crystal; space group; method; theoretical onset–gap separation (E_onset − E_gap) [eV]; direct optical absorption onset E_onset at 10 μm⁻¹ [eV]; direct absorption coefficient at 589 nm [per μm]; ideal solar cell efficiency for a 0.5 μm thick absorber with direct absorption only [%]
FrPbBi; Imm2; r2SCAN+rVV10 shifted to the HSE06 gap; 0.46; 1.62; 68; 19.1